Simulation summary

According to transition-state theory on optB88-vdW//r2SCAN+rVV10, the reaction Mo(CO)6 → Mo(CO)5* + CO at a full inhibitor layer of 1,2,4-triazole (bound by triazole + OH* → C2H2N3* + H2O; 3.4 per nm²), less one molecule per cell, on amorphous SiO2 with 4.1 OH per nm² (1.45 nm² cell, gas at 10 Pa) (remark: not checked against measurements; one patch of a glass that a learned potential made; the slab has a lower form; with estimated vibrations) has a log10 of the net rate per site in s⁻¹, ignoring competing reactions (150 °C) of -11.0, a log10 of the net rate per site in s⁻¹, ignoring competing reactions (250 °C) of -9.0 and a log10 of the net rate per site in s⁻¹, ignoring competing reactions (350 °C) of -7.6.